Benchmark for Ba2Cr4GeSe10 (P-1)

Density: expt.: 5.456 g/cm³ (triclinic, X-ray density) | calculated: r²SCAN+rVV10 5.43 g/cm³
Band gap: expt.: 0.64 eV (triclinic) | calculated: HSE06 1.34 eV; r²SCAN+rVV10 0.85 eV